First-principles data

1. CH2NC adsorbed on Mo(110): rev-vdW-DF2 (remark: this method missed its lab check) formation energy (against CH4(g), NH3(g) and H2(g)) 1.84 eV
2. SiHOC(CH3)(CHC(CH3)(O)) adsorbed on Ru(0001): rev-vdW-DF2 (remark: this method missed its lab check) formation energy (against CH4(g), H2O(g), SiH4(g) and H2(g)) 1.96 eV
3. incorporated water (one molecule, as H2O or two hydroxyls) in low-density InGaZnO$_{4}$ glass (ρ = 5.53 g·cm⁻³), at a site beside a void where it rests at charge 0 as two hydroxyls, with O bonded to Ga at 1.94 Å, In at 2.27 Å, and O bonded to Zn at 1.94 Å, In at 2.09 Å, Fermi level at the conduction band minimum, against water vapour: r2SCAN (remark: a learned potential made the glass; not checked against measurements, and a related check on crystals missed; without dispersion; one site in one model) formation energy (charge 0) -1.62 eV